Simulation summary

BiI₃, 2D slab by DFT (PBEsol) → IP 6.5 eV
hexagonal BiTeI (P6₃mc), 2D slab, 4-layer slab by r2SCAN+D3(BJ) (remark: doubtful) → IP 4.4 eV